First-principles data

crystal	symmetry	functional	volume [Å³/atom]
Cd2Hg3S3Se2	Imm2	PBEsol	26.4
CsCa2O6I	R3	r2SCAN	16.2